Computed values

CoSi2N2S2 [C2/m, #12], under 2 GPa by N12 -> largest spin moment on one atom 0.927 μB
Sn2CGe [I-42d, #122] by PET-OMAD-S (machine-learned potential) -> bulk modulus 80 GPa
Na2ThP2 [P-3m1], +1.5% uniaxial strain along [0001] by hybrid DFT (HSE06) -> calculated band gap 1.96 eV
ScRhZn2 [I4/mmm, #139] by MS2 -> energy of formation -0.58 eV/atom
Ti4PdAg3 [P4/mmm, #123], keeping the Sc4PdAg3 lattice by hybrid DFT (HSE06) -> net moment 0.77 μB/atom
LuScNb2O8 [I-4m2], on the lattice of LuScV2O8 by MACE-MPA-0 (machine-learned potential) (remark: without LO-TO splitting) -> top optical phonon 986 cm-1
Na2GeBr2Cl2 [Cmmm, #65] by revTPSS -> volume 26.4 Å³/atom
La4Au2Zn5Ag [Fmm2, #42] by hybrid DFT (HSE06) -> volume 23.7 Å³/atom
BaSrLaRuO6 [R3, #146], uniaxial strain ∥ [11-20]: -1.5% by hybrid DFT (HSE06) (remark: not the ground state) -> lowest optical phonon at the zone centre (negative if imaginary) 64.74 cm⁻¹
Y2FeZnC [P4/mmm] by HSE12s -> lowest optical phonon at the zone centre (negative if imaginary) 77.73 cm⁻¹
BaSrH3Br [C2/m, #12] by DFT-PBEsol -> volume 19.0 Å³/atom
V3Ru [Immm, #71] by MS0 -> density of states within about 0.2 eV of the Fermi level 0.604 states/eV per atom, mean Fermi velocity 4.547 10⁵ m/s